Calculated properties

With r2SCAN, we obtain for Si in solid solution in Al<sub>3</sub>Ru<sub>2</sub> (I4/mmm, no. 139) (rich limits from the elemental reference phases or the onset of spontaneous vacancy formation, neglecting secondary compound phases) (remark: this method missed its lab check; may not be converged with the cell's size; this route is in doubt) an equilibrium activation energy of diffusion by Ru vacancies, from its most stable site (Ru-rich) of 8.31 eV and an equilibrium activation energy of diffusion by Ru vacancies, from its most stable site (Al-rich) of 3.20 eV. Calculations on Pd in solid solution in ruthenium monosilicide (Pm-3m, no. 221) (rich limits from the elemental reference phases or the onset of spontaneous vacancy formation, neglecting secondary compound phases) with RPBE on r2SCAN geometries (remark: the same calculation in r2SCAN missed its lab check; may not be converged with the cell's size; this route is in doubt) yield an equilibrium activation energy of diffusion by Ru vacancies, from its most stable site (Ru-rich) of 4.33 eV, an equilibrium activation energy of diffusion by Si vacancies, from its most stable site (Ru-rich) of 3.39 eV, an equilibrium activation energy of diffusion by Ru vacancies, from its most stable site (Si-rich) of 3.86 eV and an equilibrium activation energy of diffusion by Si vacancies, from its most stable site (Si-rich) of 4.80 eV. With optB86b-vdW on r2SCAN geometries, we obtain for dissolved Mn in RuTi (Pm-3m) (rich limits set by the pure elements or spontaneous vacancies, ignoring other compounds) (remark: the same calculation in r2SCAN missed its lab check; this route is in doubt) an equilibrium activation energy of diffusion by Ru vacancies, from its most stable site (Ru-rich) of 7.32 eV and an equilibrium activation energy of diffusion by Ru vacancies, from its most stable site (Ti-rich) of 5.22 eV.